Computed values

Ta (space group Im-3m, cubic), Ar_i, lowest-energy site, Ar coordinated by 6 Ta
functional: r2SCAN
shortest argon-tantalum distance: 2.27 angstrom
Ar offset from the nearest ideal Ta position: 1.65 angstrom